When orthorhombic AuLaS2 [#58] is calculated with r2SCAN+rVV10, the bulk modulus is 55 GPa.
We ran DFT-r2SCAN on monoclinic La2Rh2Y3 [#12] and found that its bulk modulus is 44 GPa.